- amorphous In-Zn-O with In:Zn = 2:1, In atom (bonded to 6 O; to 5 O without the defect; 3.24 Å from the defect) at interstitial H (charge -1; as a hydroxyl; nearest metals Zn at 2.4 Å, In at 2.6 Å, In at 2.7 Å, Zn at 2.8 Å and In at 2.9 Å): LAK on r²SCAN geometries (remark: such values missed their lab check, which had only other elements; a learned potential made the glass; it may ionize in a larger cell; metals trap two of the electrons, and in HSE06 such forms are almost never as stable as charge +1; includes a lasting rearrangement of the glass) quadrupole coupling C_Q of ¹¹⁵In 281 MHz
- amorphous In-Ga-O with In:Ga = 3:1, In atom (bonded to 6 O at 2.09 to 2.40 Å), defect-free quenched configuration #7: HSE06 on r²SCAN geometries (remark: such values missed their lab check, which had only other elements; a learned potential made the glass; the sign means little, as η is near 1) quadrupole coupling C_Q of ¹¹⁵In -251 MHz
- amorphous multicomponent oxide with In, Ga and Zn cations in a mole ratio of 10:1:1, In atom (bonded to 6 O; to 5 O without the defect; 3.64 Å from the defect) at an O vacancy with one H 2.7 Å away (charge -1; as H on metal; the missing O was bonded to 3 In; the metals nearest to the vacant site are Ga at 1.6 Å, In at 2.1 Å, In at 2.1 Å, In at 2.2 Å and In at 3.9 Å): HSE06 on r²SCAN geometries (remark: such values missed their lab check, which had only other elements; a learned potential made the glass; it may ionize in a larger cell; metals trap two of the electrons, and in HSE06 such forms are almost never as stable as charge +1) quadrupole coupling C_Q of ¹¹⁵In -161 MHz
- amorphous In-Zn-O with In:Zn = 5:1, In atom (bonded to 6 O at 2.09 to 2.35 Å), defect-free quenched configuration #3: HSE06 on r²SCAN geometries (remark: such values missed their lab check, which had only other elements; a learned potential made the glass) quadrupole coupling C_Q of ¹¹⁵In 206 MHz
- amorphous multicomponent oxide with In, Ga and Zn cations in a mole ratio of 3:2:1, In atom (bonded to 5 O; 3.32 Å from the defect) at an O vacancy with one H 2.9 Å away (charge -1; as H on metal; the missing O was bonded to 1 In, 1 Ga and 2 Zn; the metals nearest to the vacant site are Ga at 1.7 Å, In at 1.9 Å, Zn at 2.2 Å, Zn at 2.3 Å and In at 3.6 Å): HSE06 on r²SCAN geometries (remark: such values missed their lab check, which had only other elements; a learned potential made the glass; it may ionize in a larger cell; metals trap two of the electrons, and in HSE06 such forms are almost never as stable as charge +1) quadrupole coupling C_Q of ¹¹⁵In -170 MHz
- amorphous In2O3, In atom (bonded to 5 O; 3.55 Å from the defect) at interstitial H (charge -1; as H on metal; nearest metals In at 1.9 Å, In at 2.8 Å, In at 2.8 Å, In at 3.1 Å and In at 3.5 Å): HSE06 on r²SCAN geometries (remark: such values missed their lab check, which had only other elements; a learned potential made the glass; usually not the lowest form at this charge) quadrupole coupling C_Q of ¹¹⁵In 217 MHz
- amorphous In-Ga-O with In:Ga = 2:1, In atom (bonded to 5 O; 3.78 Å from the defect) at an O vacancy (charge 0; the missing O was bonded to 2 In and 1 Ga; nearest metals In at 1.7 Å, In at 1.9 Å, Ga at 2.0 Å, In at 3.6 Å and In at 3.8 Å): r2SCAN meta-GGA (remark: such values missed their lab check, which had only other elements; a learned potential made the glass) quadrupole coupling C_Q of ¹¹⁵In 284 MHz, field-gradient asymmetry η 0.39
- amorphous In-Ga-Zn oxide (In:Ga:Zn = 2:3:1), In atom (bonded to 5 O at 2.05 to 2.26 Å), defect-free, quenched sample 6: HSE06 on r²SCAN geometries (remark: such values missed their lab check, which had only other elements; a learned potential made the glass; the sign means little, as η is near 1) quadrupole coupling C_Q of ¹¹⁵In 171 MHz